First-principles data

Calculations on CuRuLa₄ [Cmmm, orthorhombic] (on the lattice of La4RuIr) with HSE06 yield a calculated band gap of 0.00 eV.
With r2SCAN+D3(BJ)-ATM, we obtain for LaH₂Br [R3̄m, rhombohedral] (at 3 GPa) a cell volume per atom of 17.4 Å3/atom.
With LDA, we obtain for PbLiNa₂ [F4̄3m, cubic] an elastic constant C44 of 18.57 GPa and an isotropic Poisson ratio (VRH) of 0.308.
Calculations on AgCaSrAs [F4̄3m, cubic] with PBEsol yield a cell volume per atom of 25.2 Å3/atom.
With r2SCAN, we obtain for SrBa₃O₈ [Imm2, orthorhombic] a calculated band gap of 2.88 eV.
With revTPSS, we obtain for ZnRa₂SeO₆ [Fm3̄m, cubic] (on the lattice of Ra2ZnTeO6) a density of states N(E) averaged over approximately EF ± 0.2 eV of 0.417 states/eV per atom.
Calculations on Cd₃MgTe₃Se [R3m, rhombohedral] with PET-OMAD-S (machine-learned potential) yield a G_VRH of 12.21 GPa, a Hill-averaged Young's modulus of 33.25 GPa, an elastic constant C11 of 59.30 GPa, an elastic constant C12 of 31.03 GPa, an elastic constant C13 of 28.64 GPa and an elastic constant C33 of 66.55 GPa.
With PBEsol, we obtain for Pd₅Pt [P6̄m2, hexagonal] an elastic constant C33 of 314.9 GPa, an elastic constant C44 of 33.80 GPa, an intraband plasma frequency ωp (isotropic average) of 6.137 eV, an in-plane Drude plasma frequency of 6.433 eV, an unscreened plasma frequency along c of 5.499 eV and a mean ρ0 × λ over crystal directions of 4.484 10⁻¹⁶ Ω m².
Calculations on Pt₃LaB [Pm3̄m, cubic] with BLYP yield a density of states N(E) averaged over approximately EF ± 0.2 eV of 0.769 states/eV per atom.
Calculations on Al₂InLuO₆ [P3̄m1, trigonal] with HSE06 yield a calculated min. direct gap of 4.679 eV.
With r2SCAN+D4, we obtain for BiInOTe [Cmme, orthorhombic] (at 1.5 GPa) a density of states N(E) averaged over approximately EF ± 0.2 eV of 0.408 states/eV per atom.
Calculations on YZrTi2P2 [I4mm] with r2SCAN yield a cell volume per atom of 17.7 Å3/atom.
Calculations on In₂AuPd [P3̄m1, trigonal] with TM yield a cell volume per atom of 20.8 Å3/atom.
Calculations on CaCdPH [R-3m] with PBEsol yield a wavenumber of the lowest-lying optical phonon at the Brillouin zone centre (negative if imaginary) of 72.91 cm^-1.
With PET-MAD-S 1.6 (machine-learned potential), we obtain for Ag₂SrSiS₃Se [P1, triclinic] a formation energy from the elements of -1.00 eV per atom.
With r2SCAN+D3(BJ), we obtain for Al5P3Sb2 [R3m] a CBM effective mass of 0.35 mₑ.